Computed values

DFT (r2SCAN) run on Cr2NiIn intermetallic (C2/m) finished: mean atomic volume = 15.3 A^3/atom
DFT (r2SCAN) run on Ba4PbC3 (C2/m) finished: mean atomic volume = 32.7 A^3/atom
r2SCAN+rVV10 run on Sn2WO7 (tin tungsten oxide) (P21/c) finished: density = 7.49 g/cm^3, E_compound − E_competing phases = 67 meV/atom, energy of cohesion = 5.56 eV per atom
DFT (r2SCAN) run on CoZr3S6 (Cm) finished: mean atomic volume = 20.6 A^3/atom